Simulation summary

LiZnCl$_3$, free-standing 2D crystal
functional: r2SCAN
lattice parameter along the a axis: 3.673 Å
unit-cell parameter b: 6.160 Å
thickness d from the bottommost to the topmost atom: 7.640 Å

hexagonal YHg$_3$(0001) slab (P6$_3$/mmc, No. 194), 9.7 Å film
functional: PBEsol
remark: doubtful
electronic DOS in a window of about ±0.2 eV centered on the Fermi energy: 0.724 states/eV per atom

tetragonal RhPt$_3$(100) slab (I4/mmm, No. 139), 5.8 Å film
functional: WC
remark: doubtful: it includes the strain energy of another functional's geometry
surface energy per unit area: 2.5 J m⁻²

CdSn$_4$Se$_5$, thin (001)-oriented layer, about 15 Å thick ({100} on the underlying cubic axes), with Te for the outermost Se
functional: r2SCAN
remark: doubtful
electron work function: 4.1 eV

Sc4CuAg3O8 (R-3m)
functional: HSE06
calculated E$_g$: 3.4 eV

trigonal Nb$_8$CN$_3$ (P$\bar{3}$m1, No. 164), O$_\text{N}$ (site 2 of 2), 1 in 12
functional: MACE-MPA-0 (machine-learned potential)
energy of substitution: 0.0 eV

trigonal TaWS$_2$Se$_2$ (P3m1, No. 156), neutral V$_\text{Se}$ (next to 3 Ta), 24-atom cell
functional: TM
electronic DOS in a window of about ±0.4 eV centered on the Fermi energy: 0.203 states/eV per atom

tetragonal TiCuSn$_4$(101) slab (P4/mcc, No. 124), 8.4 Å film
functional: MACE-MPA-0 (machine-learned potential)
surface energy per unit area: 0.6 J m⁻²

orthorhombic trinickel boride (Cmcm, No. 63), Co$_\text{Ni}$ (14-fold site), 1 in 18
functional: PBEsol
electronic DOS in a window of about ±0.4 eV centered on the Fermi energy: 0.910 states/eV per atom
electron spin polarization in an energy window around E$_F$: -7.52 %
total spin moment per cell: 0.948 μB
max. atomic spin moment m$_s$: 0.847 μB

rhombohedral indium gallium zinc oxide (R3m, No. 160), Co$_\text{Ga}$, 1 in 4
functional: r2SCAN+rVV10
total spin moment per cell: 2 μB
max. atomic spin moment m$_s$: 1.755 μB

Sr3Ca4Zn (P4/mmm), (110) surface, 11.0 Å film
functional: LDA
remark: doubtful: it includes the strain energy of another functional's geometry
surface energy per unit area: 0.7 J m⁻²

rhombohedral YScPd$_4$Sn$_2$(11$\bar{2}$0) slab (R$\bar{3}$m, No. 166), 9.3 Å film
functional: HSE06
remark: doubtful: it includes the strain energy of another functional's geometry
surface energy per unit area: 1.2 J m⁻²